According to r2SCAN+rVV10, a freestanding (101)-oriented ZrO2 thin film 8 cation layers thick, cut from the ferroelectric orthorhombic Pca2_1 phase (polar axis c, with 2 H2O taken up on each face and 1 × (H⁺ taken off on the positive face and H⁺ added on the negative face) per 37 Å² cell) (remark: not checked against measurements) has a mean d(M–O_2c) at the P⁺ surface of 1.99 Å, a mean QTAIM charge of O with 2 nearest-neighbour cations at the polarisation's positive face of -1.26 e, a mean d(M–O_3c) at the P⁺ surface of 2.12 Å, a mean QTAIM charge of O with 3 nearest-neighbour cations at the polarisation's positive face of -1.33 e, an avg. OH–cation bond length (OH bound to 1 cation, positive polar face) of 1.98 Å and an average Bader charge of OH coordinated to 1 cation on the positively polarized surface of -0.67 e. According to r2SCAN+rVV10, a free-standing (110) film of 5 cation layers cut from monoclinic (P21/c) Hf0.5Zr0.5O2 (Hf and Zr in alternate planes, bare) (remark: not checked against measurements) has an average bond length of 2-fold coordinated O at the surface with the lower vacuum level of 1.99 Å, a Bader charge averaged over O sites bound to 2 cations on the face of lower vacuum level of -1.24 e, an average bond length of 3-fold coordinated O at the surface with the lower vacuum level of 2.11 Å and a Bader charge averaged over O sites bound to 3 cations on the face of lower vacuum level of -1.31 e. At the r2SCAN+rVV10 level, a freestanding (001)-oriented HfO2 thin film 4 cation layers thick, cut from the ferroelectric orthorhombic Pca2_1 phase (polar axis c, 1×2 cell, with 1 × (O²⁻ added on the positive face and O²⁻ taken off on the negative face) per 52 Å² cell, faces named by its polarization as cut) (remark: not checked against measurements; the film left that phase as it relaxed, and what it became depends on the search) shows an average metal–oxygen bond distance for O bonded to 2 cations at the negatively poled surface of 1.97 Å, an average Bader charge of O bonded to 2 cations at the negative polar face of -1.23 e, an average metal–oxygen bond distance for O bonded to 3 cations at the negatively poled surface of 2.09 Å, an average Bader charge of O bonded to 3 cations at the negative polar face of -1.31 e, an average metal–oxygen bond distance for O bonded to 4 cations at the negatively poled surface of 2.22 Å and an average Bader charge of O bonded to 4 cations at the negative polar face of -1.38 e.